First-principles data

| Compound | Symmetry | System | Theory | Remark | Result |
|---|---|---|---|---|---|
| SrCuCo2F8 | #65 | - | TM | - | magnetic moment per atom 0.6 Bohr magnetons per atom |
| TeO3 | R-3c | V substituting for Te, 1 in 8 | hybrid DFT (HSE06) | - | net spin magnetic moment per cell 1 μB; maximum local spin moment 0.158 μB |
| AgBi2O3F | #11 | V_Bi⁰ center (next to 5 O), supercell size: 28 atoms | DFT (PBEsol) | - | calculated largest eigenvalue gap in the neighborhood of the Fermi level 1.780 eV; calculated E_gap (HOMO-LUMO) 0.000 eV |
| chalcopyrite ZnSiP2 | I-42d | Pb substituting for Si, 1 in 8 | DFT (PBEsol) | - | substitution energy 1.8 eV |
| LaLuCr2CSi2 | #63 | - | PET-OMat-S (machine-learned potential) | - | isotropic shear modulus μ (Hill approximation) 67.57 GPa; E_Hill 155.0 GPa; maximum phonon frequency at Γ (simulation cell) 662.7 cm-1; enthalpy of mixing ΔH_mix from the I4/mmm end members La2Cr2CSi2 and Lu2Cr2CSi2 27.23 meV per atom; Voigt-Reuss-Hill Poisson ratio ν_VRH 0.147; longitudinal wave speed cL in a polycrystal 4.997 km/s |
| Y3SbO7 | #63 | Hf_Y center (8-fold site), 1-in-12 replacement | hybrid DFT (HSE06) | - | calculated largest eigenvalue gap in the neighborhood of the Fermi level 3.276 eV; calculated E_gap (HOMO-LUMO) 0.804 eV; maximum local spin moment 0.205 μB |
| Ir3Ni7 | #12 | V_Ni⁰ center (site 2 of 4), 30-atom simulation cell, Ir-rich chemical potentials | DFT (PBEsol) | - | formation enthalpy 1.9 eV |
| In4AlAsSb4 | P1 | Sn substituting for In (site 4 of 4), 1 in 12 | GAM | - | calculated E_gap (HOMO-LUMO) 0.000 eV |
| Cs2MoOCl5(100) slab | #107 | slab thickness = 7.2 Å | hybrid DFT (HSE06) | - | magnetic moment per atom 0.1 Bohr magnetons per atom |
| LaPdNi3B | P6/mmm | neutral La vacancy (18-fold site), 36-atom cell, from the pure elements | PET-MAD-S 1.6 (machine-learned potential) | - | formation enthalpy 3.0 eV |
| Y2Sc2GaN5 | #160 | V_Y⁰ center (site 2 of 2), supercell size: 30 atoms | r2SCAN+D3(BJ) | doubtful: the moment doesn't fit the electron count, so bands are partly filled on this k-mesh | calculated largest eigenvalue gap in the neighborhood of the Fermi level 1.426 eV; calculated E_gap (HOMO-LUMO) 0.000 eV |
| NaP2SbS6 | P21 | As substituting for S (site 5 of 6), 1 in 24 | DD-r2SCANH | - | calculated E_gap (HOMO-LUMO) 2.080 eV; net spin magnetic moment per cell 1 μB; maximum local spin moment 0.375 μB |
| AlGaGeO5 | #36 | - | DFT-LDA | doubtful: it includes the strain energy of another functional's geometry | enthalpy of mixing ΔH_mix from the Cmcm end members Ga2GeO5 and Al2GeO5 4.62 meV per atom |
| Ba5Sb2O2 | #12 | - | DFT (PBEsol) | - | electron band mass 0.81 m_0 |
| ordered Hf0.5Ti0.5PtSe4 | #5 | - | rVV10 | - | atomic volume 24 Å³/atom |
| La2YScO6 | Pm | neutral O vacancy (site 3 of 6), 30-atom cell, from the pure elements | hybrid DFT (HSE06) | doubtful: it includes the strain energy of another functional's geometry | formation enthalpy 6.1 eV |
| Mg2Pb5Se7 | #2 | V_Se⁰ center (site 4 of 4), supercell size: 28 atoms | HISS+SOC | - | calculated E_gap (HOMO-LUMO) 0.250 eV |
| In2HfCl2Br4 | #12 | - | DFT (PBEsol) | - | calculated VBM–CBM gap 2.4 eV |
| Ta3Al(001) slab | #63 | slab thickness = 7.0 Å | optB88-vdW | doubtful: it includes the strain energy of another functional's geometry | surface formation energy 2.5 J/m² |
| SrSnS3(11-20) slab | #148 | slab thickness = 13.6 Å | MS0 | doubtful: it includes the strain energy of another functional's geometry | surface formation energy 0.3 J/m² |
| Ir2CoGe4 | #12 | - | SevenNet-l3i5 (machine-learned potential) | - | isotropic shear modulus μ (Hill approximation) 40.71 GPa; E_Hill 109.4 GPa; Voigt-Reuss-Hill Poisson ratio ν_VRH 0.344; longitudinal wave speed cL in a polycrystal 4.026 km/s; polycrystalline transverse sound velocity 1.964 km/s; Debye temperature ΘD from the average sound velocity 258.0 K |
| YFe2BSi | #107 | - | PET-OMat-S (machine-learned potential) | without LO-TO splitting | highest Γ-point phonon frequency 494 cm-1 |
| RhCu5Al6 | Cmmm | - | HISS | - | calculated VBM–CBM gap 0.0 eV |
| Hf3Zr3Ti2N8 | Cm | neutral N vacancy (next to 2 Ti and 4 Zr), 48-atom cell, from the pure elements | DFT (PBEsol) | - | formation enthalpy 3.2 eV |